* N₂TeZr₂ [P3̄m1, trigonal]: PET-OMAD-S (machine-learned potential) (remark: without LO-TO splitting) highest Γ-point phonon frequency 543 1/cm
* C26H26I2N2S3 [P-1]: rVV10 lowest optical phonon frequency at Γ (imaginary shown as negative) 23.12 1/cm
* Co4Mn3Fe [Im-3m]: PBEsol theoretical density 8.527 g cm⁻³, average nearest-neighbor distance 2.435 Å, a-axis length 5.623 Å, avg. NN distance at the Co site (12 neighbors) 2.560 Å
* Be₂HgSe₃TeZn [Cm, monoclinic], -1.6% isotropic strain within the (001) plane: PET-MAD-S 1.6 (machine-learned potential) E_strained − E_unstrained 4.001 meV/atom, ⟨σ∥⟩ (tension positive) -1.741 GPa
* I₃Ni₃Sb [Pm, monoclinic], in the Zn₃SbI₃ lattice: HSE06 (remark: doubtful) computed band-gap energy 0.00 eV
* barium strontium copper silicide (BaSrCu₂Si₂) [P6̄m2, hexagonal]: PET-OMAD-S (machine-learned potential) elastic stiffness constant C44 22.81 GPa, Poisson's ratio νH in the Hill approximation 0.337, speed of sound (longitudinal, polycrystalline) 4.084 km/s, polycrystalline shear wave velocity 2.025 km/s, Debye characteristic temperature from elastic data 237.6 K
* CoFe₅ intermetallic [Amm2, orthorhombic], uniaxial [100] strain of +2.4%: HSE06 net magnetic moment μ 2.64 μB per atom
* Co₃Cu intermetallic [P6̄m2, hexagonal]: PET-OMat-S (machine-learned potential) (remark: without LO-TO splitting) highest Γ-point phonon frequency 277 1/cm